Calculated properties

| crystal | symmetry | system | functional | remark | result |
|---|---|---|---|---|---|
| BeZnO2 | I-42d, no. 122 | neutral vacant Zn site (Va_Zn), calculated in a cell of 32 atoms | r2SCAN | - | net μ_spin per cell 2 μ_B; maximum site-projected spin moment 0.411 μ_B |
| ordered W0.75Mo0.25O3 | P4, no. 75 | neutral vacant W site (Va_W) (site 3 of 3), calculated in a cell of 32 atoms | PBEsol0 | doubtful | net μ_spin per cell 2 μ_B |
| trigermanium tetranitride | I-43d, no. 220 | neutral vacant Ge site (Va_Ge), calculated in a cell of 28 atoms | PBE+D3(BJ) | - | net μ_spin per cell 4 μ_B; maximum site-projected spin moment 0.769 μ_B |
| ordered In0.25Al0.75As0.25Sb0.75 | R3m, no. 160 | Hg-for-In substitution (Hg_In), 1/4 substitution | HSE06 | doubtful | net μ_spin per cell 0.000 μ_B; maximum site-projected spin moment 0.000 μ_B |
| ordered Ga1.5Al0.5O3 | R3, no. 146 | neutral vacant Al site (Va_Al), calculated in a cell of 40 atoms | PW91 | - | net μ_spin per cell 3 μ_B; maximum site-projected spin moment 0.525 μ_B |
| ordered Cd0.5Zn0.5S0.5Se0.5 | P3m1, no. 156 | Cu-for-Zn substitution (Cu_Zn), 1/9 substitution | PBE | doubtful | net μ_spin per cell 0.487 μ_B; maximum site-projected spin moment 0.112 μ_B |
| beta-Si3N4 | P63/m | Al substituting for Si, 1 in 12 | PBE | doubtful: the moment doesn't fit the electron count, so bands are partly filled on this k-mesh | net μ_spin per cell 0.778 μ_B; maximum site-projected spin moment 0.135 μ_B |
| ordered In0.5Ga0.5P | Cm, no. 8 | neutral P self-interstitial (P_i), calculated in a cell of 36 atoms | LDA | doubtful | net μ_spin per cell 0.500 μ_B; maximum site-projected spin moment 0.140 μ_B |
| marcasite-type ruthenium diantimonide | - | Ag-for-Ru substitution (Ag_Ru), 1/8 substitution | r2SCAN | doubtful: the moment doesn't fit the electron count, so bands are partly filled on this k-mesh | net μ_spin per cell 0.543 μ_B; maximum site-projected spin moment 0.278 μ_B |
| CSiO4 | I4_1md, no. 109 | P-for-O substitution (P_O) (1-fold site), 1/16 substitution | revTPSS | - | net μ_spin per cell 1 μ_B; maximum site-projected spin moment 0.262 μ_B |
| Zn2HfSnO6 | R3, no. 146 | Ag-for-Zn substitution (Ag_Zn) (site 1 of 2), 25% Ag substitution | r2SCAN | - | net μ_spin per cell 1 μ_B; maximum site-projected spin moment 0.372 μ_B |
| ordered In0.5Ga0.5S0.25Se0.75 | P3m1, no. 156 | Pb-for-Ga substitution (Pb_Ga) (next to 1 In and 3 Se), +1% biaxial strain in the (0001) plane (indexed on the ordered cell), 1 in 8 | PBE | doubtful: the moment doesn't fit the electron count, so bands are partly filled on this k-mesh | net μ_spin per cell 0.541 μ_B; maximum site-projected spin moment 0.053 μ_B |
| MgZn2Te3 | P-4m2 | neutral Zn vacancy (site 1 of 2), 24-atom cell | LDA | doubtful | net μ_spin per cell 0.163 μ_B; maximum site-projected spin moment 0.066 μ_B |
| AlBN2 | P3m1 | neutral N vacancy (next to 1 Al and 3 B), under -1% of biaxial strain in the (0001) plane, 36-atom cell | r2SCAN | doubtful | net μ_spin per cell 1 μ_B |
| Cd6S3Se2Te | P3m1 | neutral Cd vacancy (site 1 of 6), 36-atom cell | PBE | doubtful: the moment doesn't fit the electron count, so bands are partly filled on this k-mesh | net μ_spin per cell 0.751 μ_B; maximum site-projected spin moment 0.157 μ_B |
| MoSSe | - | Cl-for-Se substitution (Cl_Se) in a sheet, 12.5% Cl substitution | PBEsol | doubtful | net μ_spin per cell 0.333 μ_B; maximum site-projected spin moment 0.076 μ_B |
| α-beryllium dichloride | Ibam, no. 72 | Te-for-Cl substitution (Te_Cl), 25% Te substitution | LDA | - | net μ_spin per cell 1 μ_B; maximum site-projected spin moment 0.371 μ_B |
| ordered In0.25Ga0.75Sb0.75As0.25 | Amm2, no. 38 | neutral vacant Sb site (Va_Sb) (next to 2 Ga and 2 In), calculated in a cell of 32 atoms | r²SCAN+D3(BJ)-ATM | doubtful | net μ_spin per cell 0.000 μ_B; maximum site-projected spin moment 0.000 μ_B |
| Al4GeO8 | C2/m | neutral Al vacancy (4-fold site), 26-atom cell | PBEsol+D3(BJ) | - | net μ_spin per cell 3 μ_B; maximum site-projected spin moment 0.561 μ_B |
| cubic SrTiO3 | Pm-3m | neutral Ti-on-Sr antisite, 40-atom cell | rSCAN | doubtful | net μ_spin per cell 2 μ_B |
| CaMn2Sb2 | P-3m1, no. 164 | neutral Ca on the Sb site (Ca_Sb), -2.4% biaxial epitaxial strain on (0001) (ordered-phase indexing), 30-atom simulation cell | r2SCAN | - | net μ_spin per cell 0.634 μ_B; maximum site-projected spin moment 4.046 μ_B |
| CsHgSb | P6_3/mmc, no. 194 | Sn-for-Sb substitution (Sn_Sb), 25% Sn substitution | r²SCAN+D3(BJ) | doubtful: the moment doesn't fit the electron count, so bands are partly filled on this k-mesh | net μ_spin per cell 0.547 μ_B; maximum site-projected spin moment 0.247 μ_B |
| CuGaW2O8 | P2, no. 3 | N-for-O substitution (N_O) (site 3 of 4), 6.25% N substitution | PBEsol | - | net μ_spin per cell 1 μ_B; maximum site-projected spin moment 0.383 μ_B |
| InGa4AlN6 | P3m1, no. 156 | neutral vacant Ga site (Va_Ga) (site 1 of 4), calculated in a cell of 36 atoms | PBE | - | net μ_spin per cell 2.999 μ_B; maximum site-projected spin moment 0.480 μ_B |
| PbBi2ZrO6 | R3, no. 146 | neutral vacant Bi site (Va_Bi) (site 2 of 2), calculated in a cell of 30 atoms | LDA | doubtful | net μ_spin per cell 0.239 μ_B; maximum site-projected spin moment 0.049 μ_B |
| zincblende germanium carbide | - | N-for-C substitution (N_C), 1/16 substitution | PBE | doubtful | net μ_spin per cell 0.106 μ_B; maximum site-projected spin moment 0.006 μ_B |
| ordered SnS1.75Se0.25 | P3m1, no. 156 | As-for-S substitution (As_S) (site 3 of 7), 1/21 substitution | rev-vdW-DF2 | - | net μ_spin per cell 1 μ_B; maximum site-projected spin moment 0.209 μ_B |
| hexagonal lanthanum sesquioxide | - | N-for-O substitution (N_O) (6-fold site), +1% (0001) epitaxial strain, dopant fraction 1/18 | PBE | doubtful | net μ_spin per cell 1 μ_B |
| tetragonal strontium nickel molybdate | - | N-for-O substitution (N_O) (4-fold site), 8.33% N substitution | mBJ | - | net μ_spin per cell 3 μ_B; maximum site-projected spin moment 1.759 μ_B |
| dicalcium germanate | P2_1/c, no. 14 | Cl-for-O substitution (Cl_O) (site 2 of 4), 1/16 substitution | r2SCAN | - | net μ_spin per cell 1 μ_B; maximum site-projected spin moment 0.295 μ_B |
| AlPb2TaO6 | Pmm2, no. 25 | F-for-O substitution (F_O) (site 4 of 5), 8.33% F substitution | HSE06 | doubtful | net μ_spin per cell 0.000 μ_B; maximum site-projected spin moment 0.000 μ_B |
| MnSe | R-3m | Ni substituting for Mn, 1 in 14 | r2SCAN | - | net μ_spin per cell 3 μ_B; maximum site-projected spin moment 4.357 μ_B |